Simulation summary

NbMoGe2 [Imm2, orthorhombic]
functional: GGA-PBEsol
D(E) averaged from about 0.2 eV below to about 0.2 eV above EF: 0.638 states/eV per atom
average Fermi velocity: 3.018 10⁵ m/s
VRH shear modulus G: 70.16 GPa
VRH Young's modulus: 185.8 GPa
ħω_p (directional average): 3.401 eV
ρ0λ averaged over transport directions: 15.69 10⁻¹⁶ Ω m²

ScNbMoGa [Cmm2, orthorhombic]
functional: r2SCAN+SOC
mean atomic volume: 17.6 Å³/atom

YAuCu [I4mm, tetragonal]
functional: optB88-vdW
formation energy: -0.58 eV/atom

ordered Zr0.5Ti0.5Te2 [P2/m, monoclinic], (100) in-plane biaxial strain of +1.2%
functional: r2SCAN+D3(BJ)
maximum first-shell bond length around tellurium: 2.890 Å
εzz (z normal to the (100) plane): -0.650 %